When MoVS4 [C2/m] is calculated with r²SCAN+D3(BJ), the mean interlayer d-spacing is 6.004 Å.